Computed values

Q: What does DFT-LDA give for α-FeSi2 (remark: without LO-TO splitting)?
A: The highest optical phonon frequency at Γ is 560 cm-1.